First-principles data

Hf1 Mo1 N2(100) (space group Pnma), 13.6 Å thin film | PET-OMat-S (machine-learned potential) | surface energy 2.7 J/m2
Mg2YBiO6 (space group R3), neutral Y vacancy, 40-atom cell | HSE06 | theoretical gap between filled and empty levels 2.111 eV | net spin moment of the cell 3 μB | largest spin moment on one atom 0.771 μB
Hf1 O5 Y2 (space group Cmcm) | HSE06 | theoretical band gap 5.8 eV
F6 Mg2 Sr1 (space group P-31m) | PBEsol | bulk modulus 71 GPa
Pt1 S4 Ti1 (space group P-3m1), Ga atom occupying a Pt lattice site, 1 out of 6 | rVV10 | density of states within about 0.4 eV of the Fermi level 0.306 states/eV per atom
Al2 Sc3 Zn4(001) (space group C2/m), 7.3 Å thin film | HSE03 | work function 3.9 eV
C3 W4 (space group R-3m) | r2SCAN+rVV10 | density of states within about 0.4 eV of the Fermi level 0.483 states/eV per atom
K2B2Se7 (space group P-1) | HSE06 | lattice constant a 7.236 Å | lattice constant b 8.714 Å | lattice constant c 11.28 Å
FeCo2NiB4 (space group Pm), Al substituting for Fe, 1 in 4 | SevenNet-l3i5 (machine-learned potential) | substitution energy 0.2 eV
Ag1 Cu3 Pd2(101) (space group P4/mmm), 11.4 Å thin film | r2SCAN | mean distance to the nearest neighbour 2.563 Å | distance between the film's outermost nuclei 10.19 Å | shortest distance between two atoms 2.496 Å
CaPdAgZn (space group R3m), (11-20) surface, 8.8 Å film | SCAN+rVV10 | work function 3.9 eV
Ag2 Al4 Cu1(010) (space group Imm2), 9.6 Å thin film | r2SCAN+D3(BJ) | surface energy 1.4 J/m2